Computed values

RuNiMo [No. 11], Ru-99 Mossbauer data by r²SCAN => δ(Ru) relative to metallic Ru 0.07 mm/s, ruthenium nuclear quadrupole coupling e²Qq -0.20 mm/s, EFG Vzz (Ru) -2.60 ×10²¹ V/m², asymmetry parameter of the electric field gradient at Ru 0.57
RuCoSrO₅ [No. 15], Ru-99 Mossbauer data by r²SCAN => δ(Ru) relative to metallic Ru 0.06 mm/s, ruthenium nuclear quadrupole coupling e²Qq -0.25 mm/s, EFG Vzz (Ru) -3.19 ×10²¹ V/m², asymmetry parameter of the electric field gradient at Ru 0.28
RhRuNi₂ [No. 8], Ru-99 Mossbauer data by r²SCAN => δ(Ru) relative to metallic Ru 0.04 mm/s, ruthenium nuclear quadrupole coupling e²Qq 0.15 mm/s, EFG Vzz (Ru) 1.87 ×10²¹ V/m², asymmetry parameter of the electric field gradient at Ru 0.13
MnFeRuGe [F-43m], 99Ru Mössbauer spectrum by r²SCAN => δ(Ru) relative to metallic Ru -0.33 mm/s, ruthenium nuclear quadrupole coupling e²Qq 0.06 mm/s, EFG Vzz (Ru) 0.78 ×10²¹ V/m², asymmetry parameter of the electric field gradient at Ru 0.00
Ru₆Pa₂P [No. 225], Ru-99 Mossbauer data by r²SCAN => δ(Ru) relative to metallic Ru -0.15 mm/s, ruthenium nuclear quadrupole coupling e²Qq -0.46 mm/s, EFG Vzz (Ru) -5.96 ×10²¹ V/m², asymmetry parameter of the electric field gradient at Ru 0.00
RuHo₂B₆ [No. 55], Ru-99 Mossbauer data by r²SCAN => δ(Ru) relative to metallic Ru -0.23 mm/s, ruthenium nuclear quadrupole coupling e²Qq -0.25 mm/s, EFG Vzz (Ru) -3.17 ×10²¹ V/m², asymmetry parameter of the electric field gradient at Ru 0.19
In₄RuSr [No. 51], Ru-99 Mossbauer data by r²SCAN => δ(Ru) relative to metallic Ru -0.57 mm/s, ruthenium nuclear quadrupole coupling e²Qq 0.16 mm/s, EFG Vzz (Ru) 2.03 ×10²¹ V/m², asymmetry parameter of the electric field gradient at Ru 0.92
RuNbGe [No. 189], Ru-99 Mossbauer data by r²SCAN => δ(Ru) relative to metallic Ru -0.32 mm/s, ruthenium nuclear quadrupole coupling e²Qq -0.16 mm/s, EFG Vzz (Ru) -2.04 ×10²¹ V/m², asymmetry parameter of the electric field gradient at Ru 0.32
Au₂RuLa₃ [No. 65], Ru-99 Mossbauer data by r²SCAN => δ(Ru) relative to metallic Ru -0.03 mm/s, ruthenium nuclear quadrupole coupling e²Qq -0.25 mm/s, EFG Vzz (Ru) -3.24 ×10²¹ V/m², asymmetry parameter of the electric field gradient at Ru 0.34
RuHf₂Si₂ [No. 12], Ru-99 Mossbauer data by r²SCAN => δ(Ru) relative to metallic Ru -0.20 mm/s, ruthenium nuclear quadrupole coupling e²Qq 0.35 mm/s, EFG Vzz (Ru) 4.56 ×10²¹ V/m², asymmetry parameter of the electric field gradient at Ru 0.10
GaTiRu₂ [No. 123], Ru-99 Mossbauer data by r²SCAN => δ(Ru) relative to metallic Ru -0.33 mm/s, ruthenium nuclear quadrupole coupling e²Qq -0.39 mm/s, EFG Vzz (Ru) -5.08 ×10²¹ V/m², asymmetry parameter of the electric field gradient at Ru 0.28
Ir₂RuFe [No. 123], Ru-99 Mossbauer data by r²SCAN => δ(Ru) relative to metallic Ru -0.13 mm/s, ruthenium nuclear quadrupole coupling e²Qq -0.16 mm/s, EFG Vzz (Ru) -2.11 ×10²¹ V/m², asymmetry parameter of the electric field gradient at Ru 0.00